Ba3MgRu2O9 in P63/mmc was studied in r2SCAN+DMFT at 600 K with no U on the anions (remark: as a metal, which may be false), where its daylight transmittance at a film thickness of 10 nm from dynamical mean-field theory equals 70.6 % and its 633 nm optical reflectivity within DMFT equals 17 %.